Calculated properties

Within DFT-r2SCAN, the (110) surface of Ta8Sn (space group I4/mmm) (20.8 Å film) is found to have a density of states within about 0.2 eV of the Fermi level of 0.986 states/eV per atom.